Al4 Ba1 Te7 (Pc) by r²SCAN+rVV10 → effective mass of electrons 0.38 m0
Al2 Mg1 Se3 Te1 (P1) by r²SCAN+rVV10 → effective mass of electrons 0.39 m0
SrAg2F4 (Cmmm) by r2SCAN → effective mass of electrons 0.46 m0
La6MnBr10 (P-1) by r²SCAN+rVV10 → effective mass of electrons 21.00 m0
Al1 F3 H6 N2 (C2/m) by r²SCAN+rVV10 → effective mass of electrons 0.54 m0
Cl8 O1 Re2 (C2/m) by r²SCAN+rVV10 → effective mass of electrons 4.60 m0
RbSnVBr6 (P312) by r²SCAN+U+rVV10 → effective mass of electrons 49.00 m0
As4 Ba8 H2 O1 (I4/mmm) by r²SCAN+rVV10 → effective mass of electrons 0.32 m0